DFT results

PBEsol run on Si3GeC2 [P2_1] (remark: doubtful: the cell and its end members may not have kept one structure) finished: energy relative to the composition-weighted average of SiGe and SiC in their Cmc21 forms = -60.29 meV atom⁻¹